* monoclinic ZrO2 (P21/c), C on O's site next to Nb on Zr's site: DFT (r2SCAN) metastable (4+/3+) charge transition level above the VBM 1.70 eV, metastable (3+/2+) charge transition level above the VBM 1.83 eV, metastable (2+/1+) charge transition level above the VBM 2.10 eV, metastable (1+/0) charge transition level above the VBM 1.99 eV, metastable (0/1−) charge transition level above the VBM 1.79 eV
* wurtzite aluminum nitride (P6₃mc), (Zn_Al + Vac_Al) complex: hybrid DFT (HSE06) (remark: Zn_Al–v_Al(+1) can rearrange into a lower defect; Zn_Al–v_Al can rearrange into a lower defect; shallow levels aren't counted) highest stable charge state 1 e
* gamma-silicon nitride, N_Si, Wyckoff position 8a (0.12, 0.12, 0.12): hybrid DFT (HSE06) (remark: further charges may be stable) (1+/0) charge transition level above the VBM 1.79 eV, (1+/0) charge transition level below the CBM 2.97 eV, (0/1−) charge transition level above the VBM 2.25 eV, (0/1−) charge transition level below the CBM 2.50 eV, (1−/2−) charge transition level above the VBM 3.53 eV, (1−/2−) charge transition level below the CBM 1.22 eV
* Ag₂ZnSiTe₄ (I4̄), Zn_Ag, 2a site, fractional coordinates 0, 0, 0, growth limit where the defect forms most readily: r2SCAN+rVV10 with HSE06 band edges (remark: further charges may be stable) formation energy with the Fermi level at midgap 0.76 eV
* La3BO3N2 (Pnma), (001) surface, ending in La over O, from the bulk band edges: hybrid DFT (HSE06) valence band maximum below the vacuum level 3.35 eV
* RbMg₄Mn₆O₁₅ (Im3̄m), (110) facet, 2 Mn termination above 4 O: DFT (r2SCAN) E_vac − EF 4.85 eV
* dimolybdenum carbide (P3̄1m), (112̄1) facet, half a layer of C termination above 3 Mo: DFT (r2SCAN) surface energy σ 2.50 J/m2
* C-type yttrium(III) oxide, (Ca_Y + Ge_Y) complex: DFT (r2SCAN) (2+/1+) charge transition level above the VBM -0.12 eV, (1+/0) charge transition level above the VBM 0.26 eV, (0/2−) charge transition level above the VBM 3.21 eV
* Y2RhSi2 (C2/m), (20-1) surface, ending in Y over YSi: DFT (r2SCAN) outward shift δz of outer Y atoms with respect to mid-slab -0.05 Å
* Zn3(AsO4)2 (P21/c), Li on Zn's site, site 4e at 0.02 0.14 0.61: r2SCAN with HSE06 band edges (remark: further charges may be stable) (0/1−) charge transition level above the VBM 1.02 eV, (0/1−) charge transition level below the CBM 3.36 eV
* NASICON-type calcium zirconium phosphate, neutral Vac_O, Wyckoff site 18f, x = 0.04, y = 0.21, z = 0.69, O-rich chemical potential: DFT (r2SCAN) ΔEf without atomic relaxation 5.54 eV, Δμ_tot 0.0 μB
* WAl₄ (Cm), neutral Vac_Al, 4b site (0.47, 0.25, 0.92), under Al-rich conditions: DFT (r2SCAN) ΔEf without atomic relaxation 2.32 eV, Δμ_tot 0.0 μB
* SrCaO2 (I41/amd), O vacancy: r2SCAN with HSE06 band edges (remark: further charges may be stable) full width at half maximum of the emission band at 300 K for electron capture at charge +2 0.55 eV
* α-gallia (R3̄c), C_O: r2SCAN with HSE06 band edges ZPL energy for hole capture by the +2 charge state 2.45 eV, lattice relaxation energy for hole capture by the +2 charge state 1.11 eV, average vibrational quantum for hole capture by a center of charge +2 82 meV, lower bound on the HR factor for hole capture at charge +2 13.6, classical nonradiative hole-trapping barrier (defect charge +2 before capture) 0.40 eV, emission peak energy for radiative hole capture in charge state +2 1.34 eV
* Ga₂AlSb₃ (I4̄m2), C_Sb, 4f position, fractional coordinates 0, 0.5, 0.58: hybrid DFT (HSE06) (0/1−) charge transition level above the VBM 0.02 eV, (0/1−) charge transition level below the CBM 1.16 eV
* α-Al2O3 (R-3c), C on Al's site next to Hf on Al's site: hybrid DFT (HSE06) (remark: C_Al–Hf_Al(-4) can rearrange into a lower defect; C_Al–Hf_Al(-4) has rearranged away from the named sites; the host may rearrange around C_Al–Hf_Al(-4); C_Al–Hf_Al(-4) may not be converged; the host may rearrange around C_Al(-3)) association energy for C_Al[3−] + Hf_Al[1−] → (C_Al-Hf_Al)[4−] (positive if bound) 4.06 eV
* Ba₂Y(CO₃)₂F₃ (Pbcn), N_O, 8d: 0.2, 0.12, 0.86: r2SCAN with HSE06 band edges zero-phonon line for electron capture in charge state 0 4.26 eV, E_rel (e⁻ capture at q = 0) 1.39 eV, avg. phonon energy (e⁻ capture at q = 0) 88 meV, lower bound on the HR factor for electron capture at charge 0 15.8, classical ΔEb for nonradiative electron capture at charge 0 1.47 eV, luminescence peak if a centre of charge 0 captures an electron radiatively 2.87 eV
* BaY2Te4 (Pnma), F on Te's site, site 4c at 0.37 0.25 0.53, in the growth that favours it most: r2SCAN+rVV10 with HSE06 band edges formation energy E_f of the defect with charge +1 for a Fermi level at the top of the valence band 0.07 eV, formation energy E_f of the defect with charge 0 for a Fermi level at the top of the valence band 1.45 eV
* Tb₂CoGa₈ (P4/mmm), (113) facet, 2 Ga termination above TbGa: DFT (r2SCAN) outward shift δz of outer Ga atoms with respect to mid-slab 0.00 Å
* IGZO (P2/m), (Vac_Zn + Hᵢ) complex, chemically ordered alloy: DFT (r2SCAN) (remark: the host may rearrange around v_Zn–H_i(+2); a lower state of v_Zn–H_i(+2) may be missing; the host may rearrange around v_Zn–H_i(+1)) (2+/1+) charge transition level above the VBM -0.26 eV
* ZrTi₂O (Cmmm), neutral Vac_O, O-rich growth conditions: DFT (r2SCAN) formation energy 6.40 eV
* MgPtSi (Pnma), (001) facet, Mg termination above Si: DFT (r2SCAN) surface energy σ 1.38 J/m2
* Sr₂MgRhO₆ (I4/m), (001) facet, Sr₂O₂ termination above MgRhO₄, from the bulk band edges: DFT (r2SCAN) valence band maximum below the vacuum level 4.51 eV
* bismuth triselenide (C2/m), F_Se, most favourable growth environment for this defect, position 4i, (x, y, z) = (0.43, 0, 0.14): r2SCAN+rVV10 with HSE06 band edges formation energy with the Fermi level at midgap 0.41 eV
* alpha-quartz silicon dioxide, (Zr_Si + Naᵢ) complex: DFT (r2SCAN) (remark: the host may rearrange around Zr_Si–Na_i(-1); the host may rearrange around Na_i(-1)) association energy for Zr_Si[0] + Naᵢ[1−] → (Zr_Si-Naᵢ)[1−] (positive if bound) 1.08 eV
* monoclinic rubidium tantalate, Vac_O, on the 4i (0.12, 0, 0.45) site: r2SCAN with HSE06 band edges number of unpaired electrons (q = +2) 0.00, number of unpaired electrons (q = +1) 1, number of unpaired electrons (q = 0) 0.00
* TaRuAs (F4̄3m), Ge_As, at the defect's most favorable μ limit: r2SCAN with HSE06 band edges formation energy E_f of the defect with charge 0 for a Fermi level at the top of the valence band 0.99 eV, formation energy E_f of the defect with charge -1 for a Fermi level at the top of the valence band 1.00 eV
* CdBeSe₂ (Pna2₁), Beᵢ, at the defect's most favorable μ limit: r2SCAN with HSE06 band edges (remark: further charges may be stable) formation energy with the Fermi level at midgap 2.26 eV
* ordered GeSe₀.₇₅S₀.₂₅ (Pmn2₁), Vac_S, at the defect's most favorable μ limit: r2SCAN with HSE06 band edges (remark: further charges may be stable; By its imaginary polar vibration the perfect crystal would distort at 0 K, and these numbers are for the undistorted form) formation energy with the Fermi level at midgap 0.83 eV
* Sc₅Ge₂Te₂ (Cmce): DFT (r2SCAN) ΔHf -1.10 eV per atom
* CaZn₂Si₂ (I4/mmm), (001) facet, half a layer of Ca termination above Si: DFT (r2SCAN) surface energy σ 1.00 J/m2
* L12 Sc₃In, dilute solid solution of zinc: DFT (r2SCAN) (remark: it replaces In; with a chemical potential of -1.46 eV for the replaced atom) solution energy referenced to the solute's elemental chemical potential -0.38 eV